DFT results

formula	space group	functional	remark	total magnetic moment per atom [μB/atom]
Cd3In2O6	C2/m, monoclinic	DFT (r2SCAN)	-	0.00
lanthanum mononitride	R3m, rhombohedral	DFT (r2SCAN)	-	0.00
ErCoGe2	Cmcm, orthorhombic	DFT (r2SCAN)	4f moments left out	0.00
PdAuSn2	P-3m1, trigonal	DFT (r2SCAN)	-	0.00
Ra2PdAu	Fm-3m	DFT (r2SCAN)	-	0.00
LaOs4B4	P4_2/n, tetragonal	DFT (r2SCAN)	-	0.00
beryllium aluminium oxide	Fd-3m, cubic	r2SCAN+rVV10	-	0.00
La2Sb	Pnnm, orthorhombic	DFT (PBE)	-	0.00